Relaxed structures from a DFT study of Sn on Ga's site at the As core of the perfect 60° dislocation in GaAs (F-43m)

They can include metastable forms and reference structures, such as a clean host or a free molecule. Learned potentials proposed many of the starting structures, and made any amorphous part.

The defect in the dipole's cell (As288Ga287Sn, charge -1), relaxed in r2SCAN:
576
Lattice="18.9511 -19.7375 -0.8986 22.6495 19.7375 0.508 0 0 16.0337" pbc="T T T"
As 24.822 -0.431 -0.23
As 23.016 -3.706 0.007
Ga 18.341 -2.878 0
Ga 25.323 -2.868 0.007
Ga 23.182 -6.168 0.138
As 16.104 -3.753 0.09
As 20.643 -16.861 0.205
Ga 23.021 -16.023 0.205
As 23.191 -13.557 0.231
As 25.607 -10.267 0.229
Ga 20.928 -9.45 0.219
As 20.875 -6.99 0.16
As 27.959 -6.916 0.204
Ga 16.27 -6.195 0.223
As 30.341 -3.433 0.179
Ga 16.123 -16.034 0.264
As 16.278 -13.58 0.323
Ga 25.551 -12.753 0.257
Ga 18.58 -12.739 0.263
As 18.624 -10.283 0.264
Ga 27.954 -9.431 0.273
Ga 30.301 -5.982 0.279
Ga 14.07 -9.485 0.384
As 14.015 -7.062 0.388
Ga 11.661 -3.037 0.421
As 11.183 -0.656 0.427
As 11.786 -10.293 0.51
Ga 32.874 -2.736 0.499
Ga 9.478 -6.386 0.624
As 7.162 -7.054 0.727
As 40.418 -0.437 0.662
As 33.515 -0.317 0.728
Ga 35.917 0.444 0.681
As 9.482 -4.003 0.752
As 36.466 2.868 0.833
Ga 5.162 -2.86 0.88
Ga 32.136 3.964 1.008
Ga 34.443 7.038 0.959
As 5.703 -0.44 1.073
Ga 1.178 0.445 1.053
Ga 8.117 0.357 1.116
As 8.826 2.754 1.143
As 32.131 6.355 1.062
As 29.899 3.113 1.157
Ga 27.562 7.076 1.249
Ga 29.814 10.275 1.166
Ga 11.377 3.462 1.289
As 11.322 6.008 1.258
Ga 13.66 6.931 1.339
As 13.661 9.45 1.281
As 27.522 9.496 1.264
Ga 25.327 13.587 1.343
Ga 25.451 3.742 1.413
As 18.412 6.153 1.417
As 25.315 6.188 1.357
Ga 20.717 6.983 1.41
As 20.672 9.444 1.382
Ga 16.005 10.275 1.355
Ga 22.974 10.281 1.356
As 23.026 12.738 1.383
As 16.063 12.761 1.358
Ga 18.421 13.558 1.401
As 25.498 16.04 1.422
As 16.269 2.837 1.483
As 23.216 2.861 1.509
Ga 18.569 3.688 1.505
As 18.618 16.021 1.46
Ga 20.985 16.864 1.47
As 14.459 -0.539 1.569
Ga 16.69 0.392 1.68
Ga 23.622 0.421 1.734
As 21.365 -0.439 1.753
As 28.273 -0.356 1.773
As 19.521 -3.715 2.025
Ga 21.798 -2.879 1.983
Ga 30.278 0.889 2.036
As 26.605 -3.653 2.054
Ga 14.939 -2.929 2.079
Ga 28.953 -2.764 2.117
Ga 19.534 -16.021 2.218
Ga 22.038 -12.732 2.237
As 22.093 -10.267 2.225
Ga 24.422 -9.447 2.223
As 17.422 -7.013 2.227
As 24.389 -6.973 2.158
Ga 19.7 -6.17 2.157
Ga 26.717 -6.131 2.183
As 17.2 -16.882 2.255
As 19.71 -13.563 2.259
Ga 15.18 -12.733 2.342
As 29.121 -10.315 2.295
Ga 17.483 -9.459 2.273
As 31.477 -6.885 2.313
As 15.2 -10.298 2.372
Ga 12.875 -6.274 2.413
As 12.759 -3.862 2.406
Ga 10.641 -9.53 2.539
Ga 33.853 -6.118 2.458
As 34.017 -3.638 2.507
As 10.618 -7.132 2.6
Ga 36.447 -2.863 2.572
As 36.974 -0.432 2.675
Ga 39.346 0.421 2.676
Ga 6.072 -6.21 2.755
Ga 8.459 -3.099 2.792
Ga 32.569 0.72 2.772
As 6.157 -3.778 2.855
Ga 35.461 3.782 2.858
As 35.54 6.206 2.941
As 2.264 -0.414 3.043
As 33.17 3.079 2.98
As 9.048 -0.733 3.111
Ga 4.638 0.441 3.077
As 5.202 2.865 3.104
Ga 7.647 3.628 3.145
Ga 30.996 7.111 3.091
As 30.966 9.514 3.147
Ga 28.765 3.905 3.178
As 7.761 6.116 3.162
As 28.717 6.314 3.236
Ga 10.142 6.897 3.241
As 12.681 2.709 3.329
Ga 12.49 10.327 3.265
Ga 26.393 10.306 3.283
As 26.424 12.742 3.33
Ga 13.155 0.244 3.45
As 26.601 2.915 3.421
Ga 14.999 3.641 3.442
As 14.884 6.124 3.367
As 21.887 6.159 3.419
Ga 17.211 6.968 3.407
Ga 24.164 7.007 3.365
As 17.182 9.444 3.368
As 24.114 9.456 3.352
Ga 19.51 10.265 3.386
As 19.571 12.73 3.401
Ga 21.897 13.565 3.397
Ga 24.424 16.891 3.442
As 19.775 2.858 3.532
Ga 22.048 3.703 3.5
As 22.093 16.023 3.462
As 17.903 -0.445 3.73
Ga 20.164 0.412 3.719
Ga 27.047 0.498 3.728
As 24.822 -0.43 3.778
As 23.016 -3.705 4.015
Ga 18.341 -2.879 4.009
Ga 25.323 -2.868 4.016
Ga 23.181 -6.167 4.146
As 16.104 -3.753 4.1
As 20.642 -16.859 4.213
Ga 23.018 -16.022 4.21
As 23.189 -13.557 4.24
As 25.606 -10.272 4.235
Ga 20.927 -9.45 4.227
As 20.874 -6.99 4.169
As 27.958 -6.919 4.211
Ga 16.27 -6.194 4.233
As 30.339 -3.435 4.188
Ga 16.122 -16.034 4.272
As 16.277 -13.58 4.332
Ga 25.552 -12.76 4.259
Ga 18.579 -12.738 4.27
As 18.623 -10.283 4.272
Ga 27.954 -9.435 4.279
Ga 30.3 -5.984 4.287
Ga 14.071 -9.487 4.393
As 14.017 -7.065 4.398
Ga 11.646 -3.022 4.425
As 11.142 -0.647 4.401
As 11.788 -10.297 4.518
Ga 32.872 -2.739 4.506
Ga 9.474 -6.376 4.628
As 7.161 -7.052 4.733
As 40.425 -0.435 4.668
As 33.51 -0.318 4.736
Ga 35.913 0.443 4.688
As 9.472 -3.992 4.751
As 36.465 2.867 4.841
Ga 5.159 -2.857 4.883
Ga 32.136 3.963 5.017
Ga 34.445 7.034 4.968
As 5.7 -0.442 5.078
Ga 8.119 0.338 5.078
Ga 1.19 0.444 5.053
As 8.82 2.744 5.147
As 32.131 6.354 5.071
As 29.899 3.113 5.166
Ga 29.814 10.276 5.173
Ga 11.361 3.456 5.293
As 11.319 6.005 5.265
Ga 13.655 6.929 5.347
Ga 27.563 7.077 5.257
As 13.66 9.448 5.289
As 27.522 9.497 5.271
Ga 25.452 3.742 5.421
As 18.409 6.151 5.424
As 25.316 6.188 5.365
Ga 20.715 6.982 5.418
As 20.67 9.443 5.39
Ga 16.004 10.274 5.363
Ga 22.973 10.281 5.363
As 23.025 12.737 5.391
As 16.064 12.761 5.366
Ga 18.421 13.559 5.409
Ga 25.326 13.588 5.351
As 25.496 16.04 5.428
As 16.26 2.836 5.487
As 23.217 2.86 5.518
Ga 18.563 3.687 5.511
As 18.62 16.022 5.467
Ga 20.989 16.866 5.476
As 14.445 -0.541 5.574
Ga 16.678 0.389 5.686
Ga 23.622 0.42 5.742
As 21.365 -0.44 5.762
As 28.273 -0.355 5.781
As 19.521 -3.715 6.034
Ga 21.798 -2.88 5.992
As 26.606 -3.653 6.061
Ga 14.936 -2.927 6.085
Ga 28.953 -2.763 6.127
Ga 30.277 0.891 6.05
Ga 19.532 -16.021 6.225
Ga 22.037 -12.731 6.245
As 22.093 -10.266 6.233
Ga 24.422 -9.446 6.228
As 17.422 -7.013 6.237
As 24.389 -6.972 6.165
Ga 19.7 -6.17 6.166
Ga 26.717 -6.131 6.191
As 17.199 -16.883 6.262
As 19.709 -13.563 6.266
As 29.121 -10.315 6.302
Ga 17.484 -9.459 6.283
As 31.476 -6.884 6.32
Ga 15.18 -12.732 6.352
As 15.2 -10.297 6.383
Ga 12.873 -6.273 6.418
As 12.755 -3.861 6.403
Ga 10.641 -9.532 6.544
Ga 33.853 -6.118 6.465
As 34.016 -3.638 6.514
As 10.617 -7.134 6.599
Ga 36.445 -2.863 6.577
As 36.972 -0.433 6.68
Ga 39.343 0.421 6.678
Ga 6.07 -6.213 6.761
Ga 8.454 -3.101 6.794
Ga 32.57 0.72 6.782
As 6.153 -3.78 6.858
Ga 35.461 3.782 6.867
As 33.171 3.079 6.989
As 35.54 6.206 6.951
As 9.046 -0.733 7.092
As 2.261 -0.415 7.05
Ga 4.632 0.442 7.073
As 5.199 2.865 7.109
Ga 7.643 3.629 7.14
Ga 30.995 7.111 7.099
Ga 28.765 3.905 7.186
As 7.76 6.118 7.168
As 28.716 6.314 7.244
Ga 10.141 6.897 7.246
As 30.965 9.513 7.154
As 12.678 2.708 7.334
Ga 12.49 10.327 7.273
Ga 26.393 10.305 7.291
As 26.423 12.741 7.337
As 26.601 2.913 7.43
Ga 14.998 3.64 7.45
As 14.883 6.123 7.374
As 21.886 6.159 7.426
Ga 17.211 6.967 7.415
Ga 24.164 7.006 7.373
As 17.182 9.443 7.376
As 24.113 9.456 7.359
Ga 19.509 10.264 7.394
As 19.57 12.729 7.409
Ga 21.896 13.564 7.405
Ga 24.422 16.89 7.447
Ga 13.155 0.246 7.463
As 19.774 2.858 7.537
Ga 22.047 3.703 7.506
As 22.091 16.022 7.469
As 17.901 -0.444 7.735
Ga 20.162 0.412 7.726
Ga 27.048 0.496 7.736
As 24.823 -0.431 7.787
As 23.017 -3.707 8.025
Ga 18.338 -2.878 8.017
Ga 25.324 -2.869 8.024
As 16.101 -3.752 8.107
As 20.641 -16.861 8.22
Ga 23.016 -16.021 8.215
As 23.189 -13.556 8.248
As 25.606 -10.265 8.241
Ga 20.928 -9.45 8.235
As 20.875 -6.99 8.177
As 27.959 -6.916 8.219
Ga 16.268 -6.193 8.241
Ga 23.182 -6.169 8.155
As 30.342 -3.433 8.195
Ga 16.123 -16.034 8.281
As 16.278 -13.58 8.341
Ga 25.548 -12.75 8.26
Ga 18.58 -12.739 8.279
As 18.624 -10.284 8.281
Ga 27.954 -9.43 8.286
Ga 30.301 -5.981 8.295
Ga 14.069 -9.483 8.402
As 14.013 -7.06 8.406
Ga 11.646 -3.034 8.424
As 11.133 -0.662 8.394
As 11.786 -10.293 8.527
Ga 32.874 -2.736 8.515
Ga 9.475 -6.391 8.629
As 7.159 -7.057 8.739
As 9.473 -4.01 8.744
As 40.414 -0.438 8.672
As 33.515 -0.317 8.745
Ga 35.917 0.444 8.697
Ga 5.157 -2.864 8.885
As 36.466 2.867 8.851
Ga 8.091 0.361 9.033
Ga 32.136 3.964 9.026
Ga 34.444 7.037 8.977
As 5.691 -0.444 9.08
Ga 1.172 0.445 9.052
As 32.131 6.355 9.079
As 8.817 2.753 9.15
As 29.9 3.113 9.175
Ga 29.812 10.273 9.181
Ga 11.372 3.461 9.302
As 11.32 6.007 9.272
Ga 27.562 7.075 9.265
As 13.66 9.449 9.297
As 27.52 9.494 9.279
Ga 25.451 3.741 9.429
As 18.411 6.152 9.432
As 25.314 6.187 9.373
Ga 13.658 6.931 9.356
Ga 20.716 6.982 9.426
As 20.671 9.443 9.398
Ga 16.004 10.274 9.371
Ga 22.973 10.28 9.372
As 23.024 12.737 9.399
As 16.062 12.76 9.374
Ga 18.419 13.557 9.416
Ga 25.326 13.585 9.358
As 25.494 16.038 9.434
As 16.265 2.838 9.493
As 23.215 2.86 9.525
Ga 18.567 3.688 9.518
As 18.616 16.02 9.474
Ga 20.982 16.863 9.482
As 14.447 -0.538 9.582
Ga 16.681 0.391 9.693
Ga 23.621 0.42 9.75
As 21.364 -0.44 9.768
As 28.274 -0.356 9.79
As 19.521 -3.715 10.041
Ga 21.797 -2.88 10
As 26.606 -3.654 10.071
Ga 14.935 -2.927 10.094
Ga 28.954 -2.765 10.134
Ga 30.278 0.89 10.057
Ga 19.533 -16.021 10.233
As 22.094 -10.267 10.242
Ga 24.423 -9.448 10.237
As 17.421 -7.013 10.244
As 24.39 -6.974 10.174
Ga 19.7 -6.17 10.174
Ga 26.718 -6.132 10.199
As 17.201 -16.883 10.271
As 19.71 -13.563 10.275
Ga 22.038 -12.731 10.253
As 29.123 -10.308 10.309
Ga 17.484 -9.46 10.29
As 31.479 -6.881 10.328
Ga 15.18 -12.732 10.36
As 15.2 -10.297 10.389
Ga 12.871 -6.269 10.428
As 12.751 -3.854 10.413
Ga 33.855 -6.116 10.474
As 34.02 -3.637 10.523
Ga 10.64 -9.528 10.555
As 10.615 -7.128 10.612
Ga 36.449 -2.862 10.587
As 36.976 -0.432 10.691
Ga 39.348 0.421 10.69
Ga 6.071 -6.216 10.768
Ga 8.462 -3.132 10.789
Ga 32.571 0.72 10.79
As 6.152 -3.782 10.864
Ga 35.461 3.782 10.875
As 9.145 -0.768 10.974
As 33.17 3.079 10.998
As 35.54 6.206 10.959
As 2.237 -0.417 11.05
Ga 4.595 0.45 11.052
As 5.197 2.866 11.12
Ga 7.634 3.656 11.128
Ga 30.995 7.112 11.108
Ga 28.765 3.905 11.194
As 7.76 6.136 11.171
As 30.965 9.514 11.163
As 12.696 2.719 11.341
As 28.716 6.314 11.253
Ga 10.147 6.907 11.251
Ga 12.493 10.332 11.28
Ga 26.392 10.304 11.299
As 26.421 12.74 11.346
As 26.6 2.914 11.438
As 14.887 6.13 11.384
As 21.886 6.159 11.435
Ga 17.214 6.971 11.423
Ga 24.164 7.005 11.381
As 17.183 9.446 11.384
As 24.112 9.455 11.368
Ga 19.51 10.265 11.402
As 19.569 12.729 11.417
Ga 21.894 13.563 11.412
Ga 24.414 16.884 11.45
Ga 13.175 0.256 11.477
As 19.773 2.858 11.546
Ga 15.01 3.648 11.456
Ga 22.047 3.703 11.516
As 22.085 16.021 11.475
As 17.902 -0.445 11.743
Ga 20.163 0.412 11.734
Ga 27.047 0.497 11.744
As 24.822 -0.43 11.795
As 23.016 -3.706 12.032
Ga 18.34 -2.878 12.025
Ga 25.323 -2.868 12.032
As 16.103 -3.754 12.113
As 20.642 -16.858 12.23
Ga 23.016 -16.02 12.228
Ga 20.928 -9.451 12.244
As 20.875 -6.991 12.185
As 27.959 -6.917 12.229
Ga 16.27 -6.195 12.248
Ga 23.182 -6.168 12.163
As 30.341 -3.434 12.205
Ga 16.122 -16.035 12.289
As 16.278 -13.581 12.349
As 23.189 -13.556 12.257
Ga 25.551 -12.756 12.276
Ga 18.58 -12.739 12.287
As 18.624 -10.284 12.289
As 25.607 -10.269 12.253
Ga 27.955 -9.433 12.296
Ga 30.302 -5.983 12.304
Ga 14.07 -9.484 12.409
As 14.014 -7.061 12.412
Ga 11.655 -3.029 12.444
As 11.155 -0.648 12.408
As 11.786 -10.293 12.535
Ga 32.876 -2.739 12.523
Ga 9.474 -6.379 12.644
As 7.16 -7.052 12.749
As 40.424 -0.434 12.686
Ga 35.916 0.442 12.705
As 9.476 -3.991 12.762
As 33.513 -0.318 12.753
Ga 5.119 -2.922 12.895
As 36.465 2.866 12.859
Ga 32.136 3.964 13.034
Ga 34.444 7.037 12.985
As 5.539 -0.492 13.085
Sn 8.097 0.347 13.081
Ga 1.185 0.447 13.071
As 32.131 6.355 13.088
As 8.872 2.892 13.162
As 29.899 3.114 13.183
Ga 29.814 10.276 13.19
Ga 11.439 3.51 13.322
As 11.337 6.041 13.281
Ga 27.563 7.077 13.274
As 13.668 9.465 13.305
As 27.522 9.497 13.288
Ga 25.451 3.742 13.438
As 18.409 6.152 13.441
As 25.315 6.188 13.381
Ga 13.671 6.952 13.367
Ga 20.714 6.98 13.435
As 20.667 9.44 13.406
Ga 16.01 10.284 13.381
Ga 22.968 10.273 13.381
As 23.013 12.727 13.408
As 16.068 12.768 13.383
Ga 18.424 13.562 13.426
Ga 25.312 13.567 13.368
As 25.461 16.015 13.444
As 16.264 2.838 13.504
As 23.216 2.861 13.534
Ga 18.566 3.687 13.528
As 18.622 16.025 13.485
Ga 20.99 16.867 13.494
As 14.457 -0.541 13.59
Ga 16.688 0.393 13.703
As 21.365 -0.44 13.777
As 28.274 -0.355 13.798
Ga 23.622 0.42 13.758
As 19.521 -3.715 14.05
Ga 21.798 -2.88 14.008
As 26.606 -3.653 14.079
Ga 14.941 -2.931 14.102
Ga 28.953 -2.763 14.143
Ga 30.277 0.891 14.067
Ga 19.533 -16.021 14.245
Ga 24.423 -9.448 14.248
As 24.389 -6.974 14.183
Ga 19.7 -6.17 14.182
Ga 26.717 -6.131 14.208
As 17.2 -16.882 14.28
As 19.71 -13.563 14.284
Ga 22.038 -12.731 14.264
As 22.093 -10.267 14.25
As 29.123 -10.309 14.321
Ga 17.484 -9.46 14.299
As 17.422 -7.013 14.252
As 31.478 -6.881 14.339
Ga 15.18 -12.732 14.368
As 15.2 -10.297 14.397
Ga 12.873 -6.274 14.435
As 12.759 -3.859 14.425
Ga 33.855 -6.116 14.483
As 34.019 -3.636 14.533
Ga 10.64 -9.527 14.562
As 10.615 -7.128 14.621
Ga 36.449 -2.862 14.596
As 36.976 -0.432 14.699
Ga 39.348 0.421 14.699
Ga 6.07 -6.218 14.781
Ga 8.458 -3.146 14.818
Ga 32.571 0.72 14.799
As 6.148 -3.783 14.88
Ga 35.461 3.782 14.884
As 33.17 3.079 15.006
As 35.54 6.207 14.967
As 2.246 -0.415 15.075
Ga 4.606 0.451 15.132
As 5.204 2.866 15.123
Ga 30.995 7.112 15.116
As 9.069 -0.788 15.23
Ga 7.642 3.654 15.191
Ga 28.765 3.906 15.203
As 7.762 6.134 15.191
As 30.965 9.515 15.172
As 28.716 6.315 15.261
Ga 10.149 6.906 15.269
Ga 12.493 10.332 15.291
Ga 26.393 10.303 15.309
As 12.7 2.713 15.362
As 26.6 2.914 15.447
As 14.889 6.128 15.392
As 21.886 6.159 15.444
Ga 17.215 6.97 15.434
Ga 24.164 7.006 15.39
As 17.184 9.446 15.393
As 24.113 9.455 15.377
Ga 19.51 10.265 15.412
As 19.57 12.729 15.427
As 26.421 12.739 15.355
Ga 21.895 13.563 15.424
Ga 13.178 0.247 15.481
Ga 15.013 3.646 15.474
Ga 22.047 3.703 15.524
As 22.088 16.022 15.489
Ga 24.417 16.886 15.472
As 19.774 2.858 15.555
Ga 20.165 0.412 15.743
As 17.904 -0.444 15.753
Ga 27.047 0.497 15.753
